optB88-vdW gives MgHgI4 [P-4m2] (+1.5% biaxial strain in the (001) plane, other dimensions held) a calculated lowest direct bandgap of 1.803 eV.